Computed values

Calculations on Li$_3$In$_3$Ga$_2$Nb$_4$O$_8$ (P$\bar{3}$, No. 147) with r²SCAN yield a volume of 13 Å³/atom.